Computed values

one palladium atom on free-standing monolayer 1H-MoS2 with oxygen in place of one sulfur of the upper face
functional: HSE06+rVV10 on r2SCAN+rVV10 geometries
remark: the same calculation in r2SCAN+rVV10 missed its lab check
binding energy at the most stable site, relative to the free atom (positive = bound): 2.15 eV
energy relative to an adatom on the pristine sheet at its deepest site: 0.00 eV

amorphous phase of CaMgSi2O6, reaction Si-O + H2O → Si-OH + H-O of one molecule with one Si-O bond, mean over 3 typical bonds
functional: rev-vdW-DF2 on r2SCAN+rVV10 geometries
remark: barely checked against measurements; a learned potential made the glass; probably about 0.2 eV too low, to judge by coupled cluster on molecules; the search is unsure in glasses with a metal; at some sites the attacked bond doesn't fully break; at some sites a higher saddle may lie on the way; at some sites it includes a lasting rearrangement of the glass
transition-state energy relative to the gas-phase molecule and pristine glass: 1.20 eV

non-crystalline In–Ga–Zn oxide with [In]:[Ga]:[Zn] = 1:3:2, Ga atom (bonded to 4 O; 3.32 Å from the defect) at an O vacancy holding two H (charge +2; as one H on metal and a hydroxyl; the missing O was bonded to 2 Ga and 1 Zn; nearest metals Ga at 1.9 Å, Ga at 2.0 Å, Zn at 2.9 Å, Ga at 3.3 Å and Ga at 3.3 Å)
functional: r2SCAN meta-GGA
remark: such values missed their lab check; a learned potential made the glass
⁷¹Ga quadrupolar coupling constant C_Q: 21.9 MHz
quadrupolar asymmetry parameter ηQ: 0.84

ordered Hf0.5Zr0.5O2 [Pc], Ti on the Hf site (Ti_{Hf}), polar orthorhombic phase, Hf and Zr in alternate (001) planes, charge -1, spin 1/2, about C1 symmetry
functional: PBEsol on HSE06 geometries
sum of Hf atomic spin populations: 0.01 electrons
sum of O atomic spin populations: 0.10 electrons
sum of Ti atomic spin populations: 0.82 electrons
sum of Zr atomic spin populations: 0.06 electrons

Si(100)-(2×1), with one H on each dimer atom, etch step (*O)2(*SiH)SiF + HF(g) → (*O)(*SiH)SiF2 + *OH (HF breaking the Si-O back bond; O inserted in two of its back bonds), 1.18 nm² cell
functional: r2SCAN+rVV10
remark: its k-points omit Γ, so the gap may be too wide
energy of the highest occupied state of the initial slab, referenced to vacuum: -5.54 eV
lowest unoccupied level of the slab relative to the vacuum level before reaction: -3.76 eV

adsorbed Ni(PF3)4 on alpha-cristobalite SiO2(101), 4.9 single SiOH/nm², coverage 0.61 per nm², intact
functional: RPBE-D3//r2SCAN+rVV10
remark: the same calculation in r2SCAN+rVV10 missed its lab check
adsorption energy, defined as E(adsorbate/surface) − E(surface) − E(free adsorbate): -0.58 eV

Mo(NH)F4* decomposition to Mo(NH)F3* + F* over Mo/N-terminated β-Mo2N(001)
functional: harmonic transition-state theory on rev-vdW-DF2
remark: this method missed its lab check on barriers
log10(kf/s⁻¹) at 200 °C: 6.8
log10(kf/s⁻¹) at 300 °C: 7.9
log10(kf/s⁻¹) at 400 °C: 8.7
log10 of the reverse rate constant in s⁻¹ at 300 °C, per site at unit coverages: 4.0

tetragonal (P42/nmc) HfO2 with La on 3.12% of the cation sites and Nb on 3.12% of the cation sites, stress-free, one quasi-random Hf30LaNbO64 cell
functional: GGA-PBEsol
remark: the same calculation in r2SCAN+rVV10 missed its lab check; the tetragonal cell is distorted, and is tetragonal only on average
mean static dielectric constant at fixed strain: 30.8
lowest principal low-frequency permittivity at constant strain, electronic plus ionic: 19.6
second-largest principal static permittivity at constant strain: 36.1
greatest principal value of the static relative permittivity tensor at zero strain change: 36.7